Calculated properties

Within PET-MAD-S 1.6 (machine-learned potential), GePb3 (P-4m2) is found to have a cell volume per atom of 36.6 Å^3/atom.
MgTi2O5 (Pmmn) was studied in WC (remark: doubtful: it includes the strain energy of another functional's geometry), where its relative total energy (Cmcm phase taken as zero) equals 153.8 meV atom⁻¹.